Simulation summary

InTaO4 (Cmmm), electrons
functional: HSE06 + SOC
thermoelectric power at 900 K and a carrier density of 1e+18 cm⁻³: -631 μV K⁻¹
thermoelectric power at 900 K and a carrier density of 1e+19 cm⁻³: -434 μV K⁻¹
thermoelectric power at 900 K and a carrier density of 1e+20 cm⁻³: -246 μV K⁻¹
thermoelectric power at 900 K and a carrier density of 1e+21 cm⁻³: -113 μV K⁻¹